Simulation summary

With HSE06, we obtain for tetragonal BaFe2As2 (space group I4/mmm) a theoretical band gap of 0.3 eV. In the lab, BaFe2As2 (phase not stated) shows a band gap of 0 eV (a metal, no gap).
Calculations on trigonal CuSnAs (space group P3m1) with HSE06 yield a theoretical band gap of 0.0 eV.
Calculations on CsLiThSe3 (space group Cmcm) with HSE06 yield a theoretical band gap of 3.2 eV.
With r²SCAN, we obtain for orthorhombic Cu3FeSe4 (space group Pmn21) a theoretical band gap of 0.0 eV.
With HSE06, we obtain for tetragonal Cs2VBr5 (space group I4mm) a theoretical band gap of 2.6 eV.
With HSE06, we obtain for orthorhombic SrGdAuTe3 (space group Cmcm) a theoretical band gap of 1.2 eV.
With HSE06, we obtain for monoclinic YP5O14 (space group C2/c) a theoretical band gap of 7.5 eV.
With HSE06, we obtain for monoclinic Na3ThTi2Te6 (space group C2/m) a theoretical band gap of 0.8 eV.
With HSE06, we obtain for Ag3UBr2Cl6 (space group C2/m) a theoretical band gap of 1.9 eV.
Calculations on orthorhombic Ac2Te2S (space group Cmc21) with HSE06 yield a theoretical band gap of 2.1 eV.
With r²SCAN, we obtain for Hf4CoGa3 (space group Pmm2) a theoretical band gap of 0.0 eV.
Calculations on 0D Cs3Sb2I9 with HSE06 yield a theoretical band gap of 2.1 eV. Measurements on Cs3Sb2I9 (phase not stated) find a band gap of 1.95 eV.